First-principles data

| Crystal | Symmetry | Theory | Result |
|---|---|---|---|
| NaNi2(SeO4)2(OH)·H2O | Cm | r²SCAN+U shifted to the HSE06 gap | n(589 nm) at 26° from c 1.76; refractive index for 589 nm light polarised parallel to the b-axis 1.77; principal refractive index at 589 nm (50° from a) 1.81 |
| HfTaSnC | P-3m1 | r²SCAN | E_f -0.61 eV/atom |
| TiPd5Zn4 | P4/mmm | r²SCAN | plasma frequency 4.90 eV; rms electron group velocity at EF 5.99 ×10⁵ m/s; resistivity–mean free path product (ρλ) 13.8 ×10⁻¹⁶ Ω m²; ħω_p,min 4.81 eV; maximum Drude plasma frequency 5.07 eV; best-axis ρλ 13.1 ×10⁻¹⁶ Ω m² |
| Pd5Pt | Cmmm | r²SCAN | plasma frequency 6.31 eV; rms electron group velocity at EF 3.93 ×10⁵ m/s; resistivity–mean free path product (ρλ) 6.15 ×10⁻¹⁶ Ω m²; ħω_p,min 6.25 eV; maximum Drude plasma frequency 6.41 eV; best-axis ρλ 5.78 ×10⁻¹⁶ Ω m² |
| TlBaVF6 | P3m1 | r²SCAN+U shifted to the HSE06 gap | long-wavelength refractive index 1.68; optical dielectric constant 2.81; n(589 nm) 1.69; static electronic birefringence 0.028; birefringence (λ = 589 nm) 0.029; Abbe number 56 |
| Ca2Cu3ZnAl4 | P-4m2 | r²SCAN | wavelength of the reflectance dip 530 nm; dip reflectivity R_dip 59 % |
| SrCaSiO4 | P21/m | HSE06 | calculated minimum direct band gap 6.34 eV; calculated Eg^SOC 6.34 eV |
| ScIn3F6 | Fmmm | r²SCAN | crystal density 4.40 g/cc |
| BaInAsO | Pmc21 | r²SCAN | r²SCAN energy gap without spin-orbit interaction 0.66 eV |
| Sr3Au11 | Immm | r²SCAN | unscreened free-electron (Drude) plasma energy 4.06 eV; lowest of the three principal unscreened plasma energies 3.52 eV; −Re(ε)/Im(ε) at a wavelength of 633 nm 1.0; percentage of solar radiation absorbed by an opaque slab 36 %; daylight transmission at 10 nm thickness 43 %; hyperbolic bandwidth 0.00 eV |
| NbRuPd | C2/m | r²SCAN | unscreened free-electron (Drude) plasma energy 4.50 eV; lowest of the three principal unscreened plasma energies 3.60 eV; lowest plasmon frequency 10.50 eV; percentage of solar radiation absorbed by an opaque slab 38 %; daylight transmission at 10 nm thickness 12 %; hyperbolic bandwidth 0.00 eV |
| MnAu5 | Cmmm | r²SCAN | calculated band gap 0.00 eV |
| AgIn3Te4 | P-4m2 | r²SCAN+rVV10 shifted to the HSE06 gap | long-wavelength refractive index 3.03; optical dielectric constant 9.19; n(589 nm) 2.95; static electronic birefringence 0.465; birefringence (λ = 589 nm) 0.127; energy at which direct absorption first reaches 1 per micrometre 1.13 eV |
| Sr2YbPaO6 | R-3m | r²SCAN | Yb-site μ_spin magnitude (incl. SOC) 0.85 Bohr magnetons; net spin magnetisation including spin-orbit coupling 0.91 μB per formula unit |
| C12H12I3N2Sb | P-1 | r²SCAN+rVV10 | 11 component of the elastic stiffness tensor in Voigt notation 33.6 GPa; 12 component of the elastic stiffness tensor in Voigt notation 20.7 GPa; 13 component of the elastic stiffness tensor in Voigt notation 4.7 GPa; 22 component of the elastic stiffness tensor in Voigt notation 35.0 GPa; 23 component of the elastic stiffness tensor in Voigt notation 3.3 GPa; 33 component of the elastic stiffness tensor in Voigt notation 13.3 GPa |
| K5Se3 | I4/m | HSE06 | calculated minimum direct band gap 1.69 eV; calculated Eg^SOC 1.55 eV |
| Y5GeSe4 | I4/m | r²SCAN | 11 component of the elastic stiffness tensor in Voigt notation 168 GPa; 12 component of the elastic stiffness tensor in Voigt notation 42.5 GPa; 13 component of the elastic stiffness tensor in Voigt notation 23.5 GPa; 33 component of the elastic stiffness tensor in Voigt notation 197 GPa; 44 component of the elastic stiffness tensor in Voigt notation 32.5 GPa; 66 component of the elastic stiffness tensor in Voigt notation 48.2 GPa |
| ScHf2Sb | Cmcm | r²SCAN | 44 component of the elastic stiffness tensor in Voigt notation 43.1 GPa; 55 component of the elastic stiffness tensor in Voigt notation 89.6 GPa; 66 component of the elastic stiffness tensor in Voigt notation 45.3 GPa |
| Li4Y3UTe8 | R-3m | r²SCAN+rVV10 | volume per atom 28.8 A^3/atom |
| SrPd4P6 | C2/c | r²SCAN+SOC | valence-band spin-splitting energy 0.00 meV; VB spin-splitting coefficient α 0.00 eV Å; spin splitting of the conduction band 0.00 meV; conduction band spin splitting parameter αc 0.00 eV Å |
| AgIrO4 | P-1 | r²SCAN | maximum spin moment within an atomic sphere 0.30 Bohr magnetons |
| Li5CrO4 | P2/m | r²SCAN+U | E_f -2.14 eV/atom |
| VMn6Al5 | Immm | r²SCAN | 44 component of the elastic stiffness tensor in Voigt notation 111 GPa; 55 component of the elastic stiffness tensor in Voigt notation 17.5 GPa; 66 component of the elastic stiffness tensor in Voigt notation 116 GPa |
| Li2PbO2 | P-1 | r²SCAN | mean Bader basin volume V_Bader of Li 3.2 Å3; mean Bader basin volume V_Bader of Pb 27.0 Å3; mean Bader basin volume V_Bader of O 17.3 Å3 |